Calculated properties

With v2-sregTM, we obtain for the neutral point defect v(Ti) in tetragonal BTO (periodic cell with 40 atoms) a net spin magnetic moment per cell of 3.967 Bohr magnetons and a maximum atom-resolved spin moment of 0.469 Bohr magnetons. Calculations on the neutral point defect v(Zn) in tetragonal Mg1 S2 Zn1 in No. 122 (periodic cell with 32 atoms) with PBEsol+SOC (remark: doubtful: the moment doesn't fit the electron count, so bands are partly filled on this k-mesh) yield a net spin magnetic moment per cell of 1.846 Bohr magnetons, a maximum atom-resolved spin moment of 0.242 Bohr magnetons and a maximum absolute local orbital moment of 0.003 Bohr magnetons.